Calculated properties

With DFT-r2SCAN, we obtain for BaAuIn2Sn in #107 a ħω_p (intraband, unscreened) of 4.56 eV, a minimum unscreened plasma energy over polarizations of 3.26 eV, an energy of the lowest plasmon mode of 10.96 eV, a plasmonic quality factor −ε1/ε2 at 633 nm of 0.17, a solar absorptance of an opaque sample of 41 % and a light transmittance τv of a 10 nm layer of 20 %.